Relaxed structures from a DFT study of Ti on Al's site in a stack of amorphous Al2O3 between Mo(110) electrodes with 6.2 more O per nm²

They can include metastable forms and reference structures, such as a clean host or a free molecule. Learned potentials proposed many of the starting structures, and made any amorphous part.

A periodic cell (Al65Mo80O113Ti, net moment 1 μB), relaxed in r2SCAN:
259
Lattice="10.3305 0 0 -0.961 10.8722 0 -0.2995 -0.2662 28.168" pbc="T T T"
Mo 1.597 2.388 0.007
Mo 9.361 2.919 -0.003
Mo 4.046 4.488 0.04
Mo 0.978 7.733 0.022
Mo 6.893 1.053 0.079
Mo 4.254 1.61 0.119
Mo 1.039 5.171 0.08
Mo 8.797 5.739 0.058
Mo 3.418 9.908 0.088
Mo 0.806 10.556 0.1
Mo 3.586 7.175 0.161
Mo -0.451 9.524 2.13
Mo 7.268 10.126 2.123
Mo 2.934 0.682 2.226
Mo 0.283 1.354 2.239
Mo 7.941 1.977 2.191
Mo 5.326 2.686 2.237
Mo 2.668 3.396 2.186
Mo 7.689 4.744 2.182
Mo 5.074 5.396 2.24
Mo 2.429 6.096 2.215
Mo -0.216 6.832 2.23
Mo 7.452 7.476 2.176
Mo 4.839 8.119 2.193
Mo -0.001 4.035 2.253
Mo 2.164 8.835 2.258
Mo 4.629 10.782 2.25
Mo 9.401 0.343 4.412
Mo 9.167 3.08 4.449
Mo 3.894 4.413 4.438
Mo 6.293 6.456 4.413
Mo 3.646 7.143 4.447
Mo 0.997 7.828 4.41
Mo 8.671 8.517 4.429
Mo 0.755 10.529 4.444
Mo 6.809 1.012 4.462
Mo 4.141 1.686 4.46
Mo 1.486 2.377 4.452
Mo 6.54 3.707 4.456
Mo 1.235 5.121 4.452
Mo 8.914 5.78 4.458
Mo 6.046 9.182 4.459
Mo 3.426 9.849 4.459
Mo 2.689 3.388 6.648
Mo 5.069 5.409 6.628
Mo 7.482 7.524 6.617
Mo -0.439 9.549 6.599
Mo 2.967 0.665 6.705
Mo 0.284 1.377 6.666
Mo 7.985 2.005 6.718
Mo 5.378 2.681 6.672
Mo 0.025 4.082 6.703
Mo 7.711 4.767 6.667
Mo 2.44 6.106 6.65
Mo -0.222 6.82 6.695
Mo 4.87 8.119 6.708
Mo 2.226 8.823 6.698
Mo 7.251 10.212 6.749
Mo 4.664 10.807 6.785
Mo 4.184 1.644 8.84
Mo 3.959 4.281 8.834
Mo 1.337 5.117 8.846
Mo 8.836 5.921 8.756
Mo 6.178 6.231 8.789
Mo 0.992 7.946 8.784
Mo 9.641 0.403 8.884
Mo 1.555 2.349 8.885
Mo 9.213 3.286 8.896
Mo 6.637 3.607 8.916
Mo 8.827 8.664 8.871
Mo 0.871 10.528 8.873
Mo 6.07 8.857 8.95
Mo 3.544 9.715 8.963
Mo 6.84 1.086 9.122
Mo 3.586 7.129 9.053
O -0.31 4.959 10.117
O 7.448 7.501 10.054
O 2.612 1.116 10.187
O 2.314 3.858 10.224
O 4.584 5.742 10.241
O 1.737 6.675 10.23
O 6.993 10.442 10.195
O 5.003 0.383 10.256
O -0.061 2.166 10.286
O 4.535 8.536 10.528
O 6.527 4.308 10.949
Al 0.22 6.631 11.346
O 7.234 1.595 11.544
Al 3.695 0.443 11.588
Al 2.712 3.342 11.825
Al 5.278 5.248 11.827
Al 7.578 7.341 11.821
Al 8.105 0.113 11.915
O 3.981 2.148 12.109
Al -0.106 2.253 12.058
Al 7.31 3.218 12.073
O 8.906 6.278 12.112
O 0.429 8.288 12.107
O 9.834 0.534 12.285
O 5.904 6.88 12.314
O 8.024 8.988 12.335
Al 4.597 8.238 12.404
O 1.275 10.556 12.378
Al -0.424 9.878 12.47
O 8.999 3.463 12.554
O 3.656 4.698 12.604
O 3.676 10.003 12.631
O 0.876 5.596 12.674
O 3.05 7.411 12.705
Al 1.99 8.919 12.816
O 1.378 2.838 12.881
O 6.07 3.926 13.322
Al 9.557 5.019 13.355
Al 2.47 5.883 13.365
Al 4.68 2.753 13.606
O 6.536 10.602 13.597
Al 7.765 9.419 14.073
Al 4.748 10.527 14.106
O 5.002 8.65 14.197
O 5.576 1.442 14.275
O -0.824 9.719 14.295
O 8.142 5.481 14.423
O 1.735 8.735 14.541
Al 1.725 3.364 14.718
O 3.383 2.683 14.782
O 0.066 4.252 14.804
Al 6.778 4.415 14.941
O 2.252 5.235 15.006
O 7.388 8.086 15.103
O 8.003 3.145 15.46
O -0.198 7.091 15.474
Al 0.175 8.849 15.487
Al 8.386 6.723 15.608
O 3.712 10.565 15.628
O 5.913 5.961 15.676
Al 5.607 7.813 15.701
Al 4.729 1.637 15.934
Al 2.854 9.087 15.855
O 0.918 2.458 16.149
O 5.598 3.476 16.131
Al 0.826 5.719 16.116
Al 9.608 3.314 16.244
O 3.907 7.806 16.437
O 1.393 9.372 16.82
O 6.233 1.212 17.028
Al 7.172 2.729 16.993
O 6.285 9.218 17.11
O 9.187 9.354 17.066
O 3.395 1.636 17.203
O -0.41 4.843 17.175
Al 5.637 5.072 17.247
O 8.126 6.824 17.34
O 1.759 6.484 17.472
Al 1.709 1.973 17.601
O 8.86 2.25 17.635
O 7.209 4.386 17.766
Al 7.783 8.506 17.762
Al 3.595 6.736 17.854
Al 5.732 10.674 17.94
O 3.979 4.867 17.999
Al 0.242 9.724 18.04
O 5.47 6.735 18.154
Al 8.679 5.409 18.45
O 1.557 0.49 18.596
Ti 3.866 0.649 18.807
O 1.851 3.187 18.911
Al 3.59 3.582 19.119
Al 1.148 6.987 19.077
O 4.419 10.326 19.139
O 4.827 2.261 19.241
O 7.693 0.398 19.3
O 2.994 7.674 19.328
Al 8.762 1.998 19.411
O 0.321 8.635 19.381
O -0.503 6.437 19.497
O 7.585 8.266 19.562
Al 6.286 6.898 19.695
O 9.492 3.805 19.812
O 7.512 5.699 19.914
O 7.288 2.841 20.131
Al 0.866 4.139 20.115
O 1.847 5.633 20.152
O 2.146 10.39 20.221
O -0.241 1.066 20.321
Al 3.294 9.091 20.427
Al 9.219 7.957 20.452
Al 1.395 0.128 20.574
Al 6.606 -0.009 20.681
Al 5.588 2.887 20.833
O 4.919 6.547 20.785
O 3.848 3.636 20.867
Al 7.863 4.323 20.905
Al 3.144 6.461 21.05
O 4.752 9.435 21.359
O -0.758 9.686 21.396
O 6.025 1.382 21.775
O 1.218 3.65 21.825
O 6.218 4.341 21.83
O 2.556 8.006 21.768
Al 9.476 0.331 21.85
O 6.942 10.347 21.909
O 1.898 0.889 22.046
O 9.094 7.434 22.223
O 8.849 1.984 22.324
O 8.95 4.612 22.296
Al 2.957 3.759 22.407
Al 5.358 5.82 22.441
O 3.481 5.486 22.559
Al 5.918 9.037 22.6
Al -0.308 3.267 22.655
O 6.321 7.345 22.724
Al 7.254 1.836 23.032
Al -0.989 9.042 23.182
Al 3.01 0.819 23.338
Al 8.968 6.027 23.309
O 3.754 2.477 23.359
Al 2.186 8.467 23.417
O -0.243 0.029 23.55
O 2.843 10.091 23.716
O 0.504 8.517 23.962
O 6.982 3.168 24.173
O 0.14 2.935 24.302
O 0.068 5.743 24.317
O 7.896 8.873 24.337
O 5.34 9.056 24.266
O 7.312 0.73 24.432
O 5.206 5.791 24.367
O 7.659 5.993 24.473
Al 6.631 7.527 24.619
Al 0.46 1.202 24.743
O 2.516 7.24 24.662
O 2.574 4.242 24.832
O 2.191 1.229 24.869
Al 3.512 5.792 25.009
Al 4.125 10.123 25.021
Al 6.484 4.67 25.058
Al 3.555 2.587 25.245
Al 7.521 10.458 25.159
Al 0.812 4.364 25.297
Al 0.692 7.193 25.266
O 4.855 0.996 25.364
Al 6.318 2.008 25.42
O 5.176 3.447 25.804
O 9.833 0.424 25.992
O 1.188 5.894 26.49
O 6.607 7.644 26.487
O -0.386 8.019 26.496
O 4.089 9.262 26.544
O 4.055 5.81 26.744
O 0.338 3.4 26.79
O 7.043 4.916 26.807
O 6.706 10.357 26.835
O 7.322 2.225 26.87
O 2.971 2.607 26.994
Mo 8.367 7.896 27.918
Mo 9.338 0.202 28.05
Mo 5.873 6.284 27.971
Mo 5.689 8.87 27.979
Mo 6.184 3.454 28.104

A periodic cell (Al65Mo80O113Ti, net moment 1 μB), relaxed in HSE06:
259
Lattice="10.3305 0 0 -0.961 10.8722 0 -0.2995 -0.2662 28.168" pbc="T T T"
Mo 1.632 2.451 0.043
Mo 6.523 3.825 0.048
Mo 4.148 4.511 0
Mo 0.983 7.79 0.033
Mo 4.266 1.682 0.132
Mo 9.416 2.948 0.061
Mo 1.05 5.282 0.138
Mo 8.825 5.841 0.059
Mo 3.46 9.905 0.112
Mo 0.841 10.616 0.144
Mo 6.911 1.142 0.157
Mo 3.615 7.238 0.221
Mo 2.962 0.708 2.221
Mo 7.95 2.011 2.236
Mo 2.701 3.426 2.188
Mo 7.701 4.792 2.21
Mo 2.442 6.132 2.233
Mo 7.468 7.52 2.2
Mo 4.847 8.163 2.223
Mo -0.429 9.57 2.156
Mo 7.279 10.169 2.162
Mo 0.308 1.394 2.273
Mo 5.33 2.722 2.273
Mo 0.01 4.073 2.265
Mo 5.078 5.429 2.267
Mo -0.209 6.882 2.254
Mo 2.16 8.865 2.296
Mo 4.626 10.816 2.27
Mo 9.415 0.372 4.42
Mo 3.905 4.44 4.44
Mo 6.301 6.487 4.423
Mo 1.007 7.853 4.413
Mo 8.675 8.547 4.449
Mo 6.822 1.047 4.474
Mo 4.154 1.711 4.471
Mo 1.503 2.402 4.451
Mo 9.182 3.115 4.462
Mo 6.553 3.736 4.466
Mo 1.246 5.154 4.463
Mo 8.927 5.808 4.476
Mo 3.65 7.167 4.461
Mo 6.056 9.211 4.467
Mo 3.438 9.873 4.465
Mo 0.759 10.552 4.463
Mo 2.694 3.404 6.644
Mo 5.072 5.422 6.625
Mo 2.43 6.114 6.645
Mo 7.488 7.551 6.609
Mo -0.448 9.561 6.603
Mo 2.974 0.667 6.704
Mo 0.291 1.41 6.654
Mo 7.986 2.019 6.698
Mo 5.379 2.682 6.68
Mo 0.024 4.096 6.699
Mo 7.707 4.798 6.673
Mo -0.241 6.845 6.713
Mo 4.865 8.129 6.692
Mo 2.207 8.824 6.712
Mo 7.24 10.233 6.721
Mo 4.66 10.797 6.777
Mo 8.806 5.94 8.735
Mo 9.678 0.473 8.838
Mo 4.195 1.625 8.838
Mo 3.896 4.264 8.828
Mo 1.33 5.12 8.833
Mo 6.114 6.236 8.775
Mo 0.972 7.978 8.781
Mo 0.874 10.549 8.84
Mo 1.576 2.363 8.871
Mo 9.21 3.324 8.875
Mo 6.625 3.575 8.894
Mo 6.021 8.792 8.918
Mo 8.717 8.78 8.878
Mo 3.542 9.704 8.941
Mo 3.559 7.109 9.033
Mo 6.837 1.135 9.131
O 7.48 7.398 10.003
O -0.318 4.973 10.084
O 7.195 10.271 10.085
O 5 0.345 10.23
O 2.619 1.107 10.163
O -0.061 2.152 10.232
O 2.294 3.849 10.218
O 4.579 5.699 10.203
O 1.709 6.666 10.194
O 4.504 8.485 10.493
O 6.478 4.181 10.92
Al 0.21 6.529 11.34
O 7.284 1.436 11.411
Al 3.688 0.355 11.562
Al 8.168 -0.055 11.833
Al 2.707 3.239 11.794
Al 5.255 5.15 11.791
Al 7.573 7.239 11.776
Al -0.108 2.158 12.009
Al 7.284 3.064 12.004
O 3.976 2.051 12.11
O 8.897 6.188 12.107
O 0.422 8.191 12.086
O 9.868 0.431 12.218
O 5.894 6.784 12.258
O 7.994 8.898 12.29
O 1.282 10.453 12.342
Al 4.583 8.142 12.369
O 8.966 3.34 12.496
Al -0.408 9.781 12.456
O 3.649 4.596 12.591
O 3.674 9.907 12.6
O 0.859 5.484 12.656
O 3.045 7.303 12.706
O 1.372 2.728 12.842
Al 1.986 8.818 12.798
O 6.061 3.799 13.281
Al 9.535 4.884 13.327
Al 2.447 5.765 13.358
O 6.551 10.52 13.533
Al 4.664 2.655 13.61
Al 7.742 9.299 14.038
O 5.044 8.566 14.136
Al 4.76 10.439 14.058
O 5.581 1.352 14.275
O -0.845 9.601 14.26
O 8.128 5.341 14.394
O 1.718 8.648 14.519
Al 1.684 3.214 14.726
O 3.347 2.523 14.775
O 0.026 4.057 14.762
Al 6.75 4.303 14.903
O 2.203 5.088 14.989
O 7.398 7.929 15.04
O 7.946 3.026 15.443
O -0.199 6.952 15.418
Al 0.153 8.728 15.475
O 5.884 5.835 15.641
Al 8.395 6.572 15.58
Al 5.616 7.694 15.631
O 3.703 10.478 15.565
Al 2.84 9.015 15.829
Al 4.634 1.515 15.904
O 5.536 3.364 16.085
Al 0.798 5.598 16.105
O 0.905 2.325 16.201
Al 9.567 3.174 16.232
O 3.907 7.715 16.344
O 1.395 9.291 16.789
Al 7.067 2.627 16.942
O 9.256 9.128 16.992
O 6.394 9.162 16.998
O -0.456 4.722 17.127
O 6.061 1.127 17.203
Al 5.571 4.968 17.226
O 3.397 1.481 17.262
O 8.102 6.658 17.307
O 1.719 6.406 17.441
Al 1.712 1.735 17.643
O 8.722 2.13 17.6
Al 7.819 8.358 17.669
O 7.103 4.239 17.799
Al 3.575 6.716 17.785
O 3.873 4.837 17.923
Al 0.255 9.578 18.027
Al 5.748 10.487 17.967
O 5.436 6.653 18.104
Al 8.681 5.255 18.485
O 1.202 0.334 18.631
Ti 4.278 0.573 18.75
O 4.321 9.778 18.7
O 1.692 2.993 18.93
Al 1.144 6.824 19.083
Al 8.483 1.982 19.349
Al 2.983 4.168 19.256
O 2.964 7.558 19.304
O 7.576 0.36 19.356
O 0.335 8.551 19.431
O -0.515 6.373 19.49
O 7.599 8.211 19.47
Al 6.283 6.876 19.619
O 9.277 3.803 19.704
O 7.47 5.665 19.902
O 2.225 10.272 19.923
O 5.147 1.351 20.109
O 2.057 5.47 20.051
Al 0.458 3.063 20.2
Al 3.454 9.078 20.209
O -0.355 1.455 20.336
O 7.168 2.786 20.305
Al 9.191 7.884 20.384
Al 1.578 -0.171 20.47
O 3.845 3.516 20.655
O 4.96 6.668 20.777
Al 6.534 0.388 20.883
Al 7.77 4.331 20.956
Al 3.179 6.538 20.98
Al 5.507 2.839 21.123
O 4.778 9.671 21.27
O -0.801 9.815 21.289
O 2.648 8.071 21.727
Al 9.554 0.493 21.849
O 2.036 0.806 21.823
O 1.13 3.538 21.804
O 6.146 4.422 21.906
O 6.977 10.561 21.975
Al 2.92 3.783 22.204
O 9.069 7.536 22.193
O 6.116 1.562 22.273
O 8.905 4.719 22.306
O 3.473 5.468 22.417
O 8.964 2.119 22.489
Al 5.326 5.932 22.465
Al 5.91 9.217 22.545
O 6.25 7.505 22.758
Al -0.318 3.475 22.852
Al -0.97 9.156 23.144
Al 3.007 0.878 23.237
O 3.681 2.577 23.241
Al 7.442 1.969 23.298
Al 8.933 6.148 23.318
Al 2.225 8.52 23.373
O -0.069 0.122 23.487
O 2.841 10.162 23.711
O 0.521 8.542 23.892
O 0.036 5.781 24.328
O 5.401 9.278 24.256
O 0.17 3.022 24.441
O 7.112 3.329 24.363
O 5.147 5.872 24.36
O 7.948 8.998 24.354
O 7.619 6.146 24.478
O 2.522 7.29 24.64
Al 6.637 7.704 24.612
O 7.425 0.882 24.669
Al 0.489 1.247 24.772
O 2.22 1.312 24.783
O 2.577 4.32 24.915
Al 4.128 10.282 24.999
Al 6.46 4.817 25.109
Al 3.501 5.854 25.094
Al 3.543 2.671 25.197
Al 0.7 7.26 25.249
O 4.856 1.152 25.319
Al 7.514 10.493 25.294
Al 0.835 4.451 25.4
Al 6.313 2.158 25.532
O 5.131 3.575 25.8
O 9.913 0.406 26.018
O 1.205 5.974 26.502
O 6.602 7.754 26.501
O -0.362 8.077 26.504
O 4.14 9.493 26.556
O 4.079 5.896 26.805
O 0.342 3.487 26.899
O 7.035 5.008 26.868
O 7.309 2.329 26.992
O 2.966 2.646 27
O 6.772 10.423 26.968
Mo 8.399 7.916 27.923
Mo 5.884 6.39 28.01
Mo 5.681 8.943 28.019
Mo 9.378 0.294 28.097
